Calculated properties

rev-vdW-DF2 predicts that triclinic O<sub>11</sub>Sc<sub>2</sub>Si<sub>4</sub> (P-1) ([100] axis strained uniaxially by -0.8%) has an electron band mass of 1.25 m0.
PBEsol predicts that orthorhombic AlB<sub>2</sub>Ga<sub>2</sub>N<sub>5</sub> (Imm2) (strained +5.4% in shear between [010] and [001]) has an electron band mass of 0.43 m0.
r2SCAN gives triclinic CdCu<sub>2</sub>Ga<sub>2</sub>S<sub>6</sub>Zn (P1) (+2.4% equibiaxial strain in (001)) an electron band mass of 0.15 m0.
r2SCAN predicts that orthorhombic AsGa<sub>5</sub>N<sub>2</sub>P<sub>2</sub> (Imm2) ([010] axis strained uniaxially by +1%) has an electron band mass of 0.11 m0.
rSCAN gives monoclinic HgMg<sub>4</sub>PbSe<sub>4</sub>Te<sub>2</sub> (Cm) (+3% equibiaxial strain in (010), other strain components zero) an electron band mass of 0.26 m0.
r2SCAN+D3(BJ) predicts that CH3N3O2S (P-1) has an electron band mass of 4.60 m0.
r2SCAN gives rhombohedral HgPb<sub>5</sub>SSe<sub>5</sub> (R3) an electron band mass of 0.51 m0.
SG4 predicts that monoclinic FOP (P2<sub>1</sub>) ([001] axis strained uniaxially by +2.4%) has an electron band mass of 1.41 m0.
rev-vdW-DF2 predicts that orthorhombic CdPbSe<sub>2</sub> (Pmmn) (remark: doubtful: the gap is so narrow that the bands may be inverted) has an electron band mass of 0.31 m0.
MS1 gives cubic HfO<sub>6</sub>Pb<sub>2</sub>Zr (Fm-3m) an electron band mass of 0.27 m0.
r2SCAN predicts that monoclinic Cl<sub>6</sub>RbV (C2/m) (remark: doubtful) has an electron band mass of 2.31 m0.
vdW-DF2 predicts that orthorhombic aluminum monoxide (Imm2) (-3% equibiaxial strain in (010), other strain components zero) (remark: doubtful) has an electron band mass of 0.85 m0.
TASK predicts that trigonal NiPt<sub>2</sub>Si<sub>3</sub>Ti<sub>3</sub> (P3m1) has an electron band mass of 1.88 m0.
PBEsol predicts that tetragonal iron trigallide (P4<sub>2</sub>/mnm) ([100] axis strained uniaxially by +1.5%) has an electron band mass of 0.92 m0.
LDA predicts that a two-dimensional (2D) nanosheet of platinum dioxide has an electron band mass of 1.37 m0.
PBEsol predicts that Li6PO5I (F-43m) has an electron band mass of 0.51 m0.
PBEsol+SOC gives tetragonal ClEuF (P4/nmm) ([001] axis strained uniaxially by -1%) (remark: doubtful: the gap is so narrow that the bands may be inverted) an electron band mass of 1.06 m0.
r2SCAN gives trigonal Cs<sub>2</sub>NaO<sub>9</sub>Ta<sub>3</sub> (P-3m1) an electron band mass of 0.41 m0.
r2SCAN predicts that InGaMgO4 (R3m) has an electron band mass of 0.27 m0.
PBEsol gives hexagonal MoN<sub>4</sub>W (P-6m2) an electron band mass of 0.69 m0.
TPSS gives KAu2P (I-42d) (-1.5% biaxial strain in the (001) plane) (remark: doubtful) an electron band mass of 0.40 m0.
r2SCAN gives pyrite-type GeN<sub>2</sub> (-1% equibiaxial strain in (001)) an electron band mass of 0.52 m0.
PBEsol gives orthorhombic Al<sub>4</sub>AsInP<sub>4</sub> (Imm2) (remark: doubtful) an electron band mass of 0.37 m0.
PBEsol gives InAl3SbAs3 (P3m1) an electron band mass of 0.08 m0.
rev-vdW-DF2 predicts that cubic LiLuNiPb (F-43m) (+1% equibiaxial strain in (001)) (remark: doubtful: the gap is so narrow that the bands may be inverted) has an electron band mass of 0.65 m0.
PBEsol predicts that La2Ti2O7 (P21) has an electron band mass of 1.41 m0.
PBEsol gives rhombohedral Be<sub>2</sub>F<sub>8</sub>Na<sub>2</sub>Sr (R-3m) an electron band mass of 0.56 m0.
PBEsol predicts that tetragonal InN<sub>5</sub>Sc<sub>4</sub> (I4/m) (+1.5% equibiaxial strain in (001)) (remark: doubtful) has an electron band mass of 0.60 m0.
MS2 predicts that tetragonal Ca<sub>2</sub>O<sub>6</sub>SbSc (P4/mmm) has an electron band mass of 0.37 m0.
HSE06 gives MgNiSn2O6 (R3) an electron band mass of 0.30 m0.
rev-vdW-DF2 predicts that delta-gallium selenide (strained +2.4% in shear between [11-20] and [0001]) has an electron band mass of 0.10 m0. In the lab, unstrained GaSe (hexagonal, P63/mmc) shows an electron mass of 1.6 m_e (along c).
TASK predicts that trigonal Mo<sub>2</sub>S<sub>8</sub>Zr (P-3m1) has an electron band mass of 0.64 m0.